Computed values

Calculations on MgV2ZrO6 [R3] with r2SCAN meta-GGA yield a lattice constant a of 5.171 Å and a lattice constant c of 13.91 Å. Calculations on Si substituting for Al in SrNiAl2 [Cmcm] (1 in 16) with r²SCAN+rVV10 yield a substitution energy of -0.35 eV. With DFT (PBEsol), we obtain for the (10-10) surface of TiCrAs [P-62m] (5.7 Å film) a work function of 4.19 eV. With DFT (PBEsol), we obtain for a (11-20)-oriented film of PdSe₂ (film thickness ~8 Å) a lattice constant a of 4.721 Å, a lattice constant b of 6.494 Å, a mean distance to the nearest neighbour of 2.479 Å and a height between the outermost atoms of 6.039 Å. With HSE12s, we obtain for a (11-20) slab of Hf₂WTiC₄ [No. 160] (6.3 Å thin film) a work function of 3.51 eV. With BEEF-vdW, we obtain for gold incorporated on the platinum sublattice (next to 8 Cr and 4 Pt) in Cr₅Pt₃ [No. 65] (on 1 of 12 sublattice sites) (remark: doubtful: it includes the strain energy of another functional's geometry) a substitution energy of 1.36 eV. Calculations on B substituting for O in MgO2 [Pa-3] (1 in 32) with SOGGA yield a substitution energy of 3.62 eV. With DFT-LDA, we obtain for a (101) slab of Rb₂TeBr₆ [No. 87] (18.6 Å thin film) (remark: doubtful: it includes the strain energy of another functional's geometry) a surface energy of 0.08 J/m². Calculations on a (010)-oriented film of Ca₂Pt₂Cd (ca. 9 Å thick, outermost platinum exchanged for gold) with HSE06 hybrid DFT yield a calculated band gap of 0.00 eV. With r2SCAN meta-GGA, we obtain for a (100) slab of LuCu₂Si₂ [No. 139] (5.8 Å thin film) a surface energy of 1.82 J/m². Calculations on a (010) film of VRh5 (about 11 Å thick, with Ru for the outermost Rh) with TM yield a work function of 4.76 eV. Calculations on Sr₂Ca₃Zn₂ [No. 12] with r2SCAN meta-GGA yield a lattice constant a of 13.19 Å, a lattice constant b of 4.386 Å, a lattice constant c of 9.760 Å, a density of 2.759 g/cm³, a mean distance to the nearest neighbour of 3.212 Å and a β of the conventional cell of 114.7 °.